Crystal, System, Theory, Remark, Initial-state O 1s core-level binding energy shift relative to the O average in the defect-free film [eV], Initial-state ΔBE(O 1s) vs. the same atom without the defect [eV]
a-GaZnO (Ga:Zn = 2:1), "O atom (bonded to 3 Ga; 2.83 Å from the defect) at an O vacancy with one H 2.3 Å away (charge -1; as H on metal; the missing O was bonded to 2 Ga and 1 Zn; the metals nearest to the vacant site are Zn at 1.2 Å, Ga at 1.7 Å, Ga at 2.5 Å, Ga at 3.0 Å and Ga at 3.1 Å)", r²SCAN, "not checked against measurements; a learned potential made the glass; metals trap two of the electrons; without the cell's charged background, about 0.2 eV higher per unit of positive charge; with the core hole its sign may differ", 0.64, 0.10
a-InGaO (In:Ga = 1:5), "O atom (bonded to 3 Ga; 2.62 Å from the defect) at interstitial H (charge +1; as a hydroxyl; nearest metals Ga at 2.5 Å, In at 2.6 Å, Ga at 2.6 Å, In at 2.6 Å and Ga at 2.7 Å)", r²SCAN, "not checked against measurements; a learned potential made the glass; without the cell's charged background, about 0.2 eV higher per unit of positive charge; with the core hole its sign may differ", 0.09, 0.20
a-InGaO (In:Ga = 1:1), "O atom (bonded to 1 In and 2 Ga; 3.53 Å from the defect) at an O vacancy (charge +2; the missing O was bonded to 2 In and 2 Ga; nearest metals Ga at 2.0 Å, Ga at 2.1 Å, In at 2.4 Å, In at 2.5 Å and Ga at 3.2 Å)", r²SCAN, "not checked against measurements; a learned potential made the glass; without the cell's charged background, about 0.2 eV higher per unit of positive charge; with the core hole its sign may differ", -0.08, 0.17
amorphous In-Ga-Zn oxide (In:Ga:Zn = 4:1:1), "O atom (bonded to 3 In and 1 Ga; to 2 In and 2 Ga without the defect; 2.36 Å from the defect) at an O vacancy (charge +2; the missing O was bonded to 3 In; nearest metals In at 2.3 Å, In at 2.5 Å, In at 2.8 Å, In at 3.0 Å and In at 3.1 Å)", r²SCAN, "not checked against measurements; a learned potential made the glass; without the cell's charged background, about 0.2 eV higher per unit of positive charge; with the core hole its sign may differ", 0.35, 0.52
a-InGaO (In:Ga = 3:1), "O atom (bonded to 3 In; 2.46 Å from the defect) at interstitial H (charge -1; as a hydroxyl; nearest metals In at 2.5 Å, In at 2.5 Å, In at 2.8 Å, In at 3.0 Å and In at 3.3 Å)", r²SCAN, "not checked against measurements; a learned potential made the glass; it may ionize in a larger cell; metals trap two of the electrons, and in HSE06 such forms are almost never as stable as charge +1; includes a lasting rearrangement of the glass; without the cell's charged background, about 0.2 eV higher per unit of positive charge; with the core hole its sign may differ", -0.43, -0.33
amorphous In-Ga-Zn oxide (In:Ga:Zn = 10:1:1), "O atom (bonded to 3 In; 2.97 Å from the defect) at two interstitial H from a split H2 (charge 0; as one H on metal and a hydroxyl; the metals nearest to either H are In at 1.9 Å, In at 2.0 Å, In at 2.5 Å, In at 2.6 Å and In at 2.7 Å)", r²SCAN, not checked against measurements; a learned potential made the glass; with the core hole its sign may differ, -0.26, 0.04
a-GaZnO (Ga:Zn = 1:2), "O atom (bonded to 2 Ga and 1 Zn; 3.70 Å from the defect) at interstitial H (charge -1; as a hydroxyl; nearest metals Ga at 2.5 Å, Zn at 2.6 Å, Zn at 2.7 Å, Zn at 2.8 Å and Ga at 2.8 Å)", r²SCAN, "not checked against measurements; a learned potential made the glass; metals trap two of the electrons, and in HSE06 such forms are almost never as stable as charge +1; without the cell's charged background, about 0.2 eV higher per unit of positive charge; with the core hole its sign may differ", 0.00, 0.20
a-GaZnO (Ga:Zn = 5:1), "O atom (bonded to 3 Ga; 3.30 Å from the defect) at an O vacancy (charge +2; the missing O was bonded to 3 Ga; nearest metals Ga at 1.8 Å, Ga at 2.0 Å, Ga at 2.4 Å, Ga at 3.2 Å and Ga at 3.2 Å)", r²SCAN, "not checked against measurements; a learned potential made the glass; without the cell's charged background, about 0.2 eV higher per unit of positive charge; with the core hole its sign may differ", 0.73, -0.08
amorphous In-Ga-Zn oxide (In:Ga:Zn = 1:3:6), "O atom (bonded to 1 In, 1 Ga and 2 Zn; to 1 In, 1 Ga and 1 Zn without the defect; 3.41 Å from the defect) at an O vacancy (charge 0; the missing O was bonded to 1 In, 1 Ga and 2 Zn; nearest metals In at 1.6 Å, Ga at 1.9 Å, Zn at 2.1 Å, Zn at 2.1 Å and Zn at 3.5 Å)", r²SCAN, not checked against measurements; a learned potential made the glass; with the core hole its sign may differ, 0.24, 0.51
a-InZnO (In:Zn = 1:2), "O atom (bonded to 2 In and 2 Zn; 3.94 Å from the defect) (the higher in shift of 2 such) at an O vacancy holding two H (charge +2; as one H on metal and a hydroxyl; the missing O was bonded to 2 In and 2 Zn; nearest metals In at 2.1 Å, Zn at 2.1 Å, Zn at 2.4 Å, In at 2.8 Å and Zn at 3.0 Å)", r²SCAN, "not checked against measurements; a learned potential made the glass; without the cell's charged background, about 0.2 eV higher per unit of positive charge; with the core hole its sign may differ", 0.03, 0.09
amorphous In-Zn oxide (In:Zn = 5:1), "O atom (bonded to 2 In and 1 Zn; 2.90 Å from the defect) at an O vacancy (charge 0; the missing O was bonded to 2 In and 2 Zn; nearest metals In at 1.6 Å, Zn at 1.9 Å, In at 2.2 Å, Zn at 2.7 Å and In at 3.8 Å)", r²SCAN, not checked against measurements; a learned potential made the glass; it may ionize in a larger cell; with the core hole its sign may differ, -0.29, 0.22
amorphous In-Zn oxide (In:Zn = 2:1), "O atom (bonded to 3 In; to 3 In and 1 Zn without the defect; 3.33 Å from the defect) at interstitial H (charge -1; as H on metal; nearest metals Zn at 1.6 Å, Zn at 2.4 Å, In at 2.7 Å, In at 3.3 Å and In at 3.4 Å)", r²SCAN, "not checked against measurements; a learned potential made the glass; usually not the lowest form at this charge; without the cell's charged background, about 0.2 eV higher per unit of positive charge; with the core hole its sign may differ", -0.44, -0.11
a-In–Ga–Zn–O with cation ratio In:Ga:Zn = 1:4:1, "O atom (bonded to 3 Ga; 3.19 Å from the defect) at an O vacancy holding one H (charge +1; as H on metal; the missing O was bonded to 1 In, 1 Ga and 1 Zn; nearest metals Ga at 1.9 Å, In at 2.2 Å, Zn at 2.2 Å, Ga at 3.4 Å and Ga at 3.6 Å)", r²SCAN, "not checked against measurements; a learned potential made the glass; without the cell's charged background, about 0.2 eV higher per unit of positive charge; with the core hole its sign may differ", 0.00, 0.01
amorphous In-Ga-Zn oxide (In:Ga:Zn = 2:1:3), "O atom (bonded to 1 In and 3 Zn; 3.72 Å from the defect) at interstitial H (charge +1; as a hydroxyl; nearest metals In at 2.4 Å, Zn at 2.4 Å, Zn at 2.5 Å, Zn at 2.6 Å and Zn at 2.7 Å)", r²SCAN, "not checked against measurements; a learned potential made the glass; without the cell's charged background, about 0.2 eV higher per unit of positive charge; with the core hole its sign may differ", -0.74, 0.01
a-In–Ga–Zn–O with cation ratio In:Ga:Zn = 5:1:6, "O atom (bonded to 1 Ga and 3 Zn; 2.48 Å from the defect) at interstitial H (charge -1; as H on metal; nearest metals Zn at 1.6 Å, Zn at 1.9 Å, In at 2.0 Å, Zn at 2.2 Å and In at 3.4 Å)", r²SCAN, "not checked against measurements; a learned potential made the glass; usually not the lowest form at this charge; without the cell's charged background, about 0.2 eV higher per unit of positive charge; with the core hole its sign may differ", 0.26, 0.00
a-In–Ga–Zn–O with cation ratio In:Ga:Zn = 2:3:1, "O atom (bonded to 2 In and 1 Ga; 2.95 Å from the defect) at an O vacancy holding two H (charge +2; as one H on metal and a hydroxyl; the missing O was bonded to 1 In and 2 Ga; nearest metals Ga at 1.9 Å, In at 2.1 Å, Ga at 2.5 Å, In at 3.1 Å and Ga at 3.5 Å)", r²SCAN, "not checked against measurements; a learned potential made the glass; without the cell's charged background, about 0.2 eV higher per unit of positive charge; with the core hole its sign may differ", 0.22, 0.64